{"compound": "the reaction Mo(CO)* → Mo* + CO* on Mo(111)", "method": "rev-vdW-DF2", "Mo-C distance in the transition state (breaking bond) [Å]": 2.43, "magnitude of the transition state's imaginary frequency (rigid slab) [cm-1]": 87, "net Bader charge on the adsorbate in the transition state [e]": -1.01, "zero-point correction to the forward barrier [eV]": -0.01}